First-principles data

SrY4As4 (I4/mmm, no. 139) by r²SCAN+rVV10 => density 4.95 g cm⁻³, formation energy with respect to competing phases 37 meV/atom, energy of cohesion 5.10 eV/atom, N(EF) 0.25 per eV per atom
LaRe2Ga2C (P4/mmm) by DFT (r2SCAN) => density 11.14 g cm⁻³, formation energy with respect to competing phases 94 meV/atom, N(EF) 0.43 per eV per atom
rock salt yttrium bismuthide by r²SCAN+rVV10 => density 7.94 g cm⁻³, formation energy with respect to competing phases -281 meV/atom, energy of cohesion 4.59 eV/atom, N(EF) 0.11 per eV per atom
Na2CdSiO4 (Pmn21, no. 31) by DFT (r2SCAN) => density 3.83 g cm⁻³, formation energy with respect to competing phases 16 meV/atom, energy of cohesion 4.62 eV/atom
Au2BeGaPb (P4/nmm, no. 129) by DFT (r2SCAN) => density 11.98 g cm⁻³, formation energy with respect to competing phases 99 meV/atom, energy of cohesion 3.31 eV/atom, N(EF) 0.37 per eV per atom
GaAsP2O8 (P1) by DFT (r2SCAN) => density 3.32 g cm⁻³, energy of cohesion 4.99 eV/atom
Li2Mg6Si3 (Immm, no. 71) by DFT (r2SCAN) => density 1.99 g cm⁻³, formation energy with respect to competing phases 130 meV/atom, energy of cohesion 2.58 eV/atom, N(EF) 0.36 per eV per atom
HgBeCl4 (P42/m, no. 84) by r²SCAN+rVV10 => density 3.67 g cm⁻³, formation energy with respect to competing phases 92 meV/atom, energy of cohesion 2.83 eV/atom
Cs3K2AuSb2 (P63/mmc, no. 194) by r²SCAN+rVV10 => density 4.34 g cm⁻³, energy of cohesion 2.26 eV/atom
CsCl-type MgTl by DFT (r2SCAN) => density 7.95 g cm⁻³, formation energy with respect to competing phases 11 meV/atom, energy of cohesion 1.93 eV/atom, N(EF) 0.34 per eV per atom
potassium trisulfide (K2S3) (Cmc21, no. 36) by r²SCAN+rVV10 => density 2.20 g cm⁻³, formation energy with respect to competing phases -34 meV/atom, energy of cohesion 3.19 eV/atom; vs measured: density = 2.1 g/cm³
NiTe (P4/nmm) by r²SCAN+rVV10 => density 7.45 g cm⁻³, formation energy with respect to competing phases 39 meV/atom, energy of cohesion 3.88 eV/atom, N(EF) 0.57 per eV per atom; vs measured: NiTe (NiAs type, P63/mmc): density = 8.08 g/cm³ (powder, pycnometry); NiTe (P63/mmc): cohesive energy = 660 kJ/mol (heats of formation)
Ruddlesden-Popper Ba2ZrO4 by DFT (r2SCAN) => density 6.02 g cm⁻³, formation energy with respect to competing phases -9 meV/atom, energy of cohesion 6.40 eV/atom
Zn5Ga (Cmmm, no. 65) by DFT (r2SCAN) => density 7.39 g cm⁻³, formation energy with respect to competing phases 48 meV/atom, energy of cohesion 1.64 eV/atom, N(EF) 0.29 per eV per atom
CaPb3Sn (Cmmm) by DFT (r2SCAN) => density 8.80 g cm⁻³, formation energy with respect to competing phases 47 meV/atom, energy of cohesion 3.04 eV/atom, N(EF) 0.48 per eV per atom
gold(I) cyanide (AuCN) (R3m, no. 160) by DFT (r2SCAN) => density 6.30 g cm⁻³, formation energy with respect to competing phases 403 meV/atom, energy of cohesion 4.88 eV/atom; vs measured: AuCN (P6mm): density = 7.14 g/cm³ (293 K)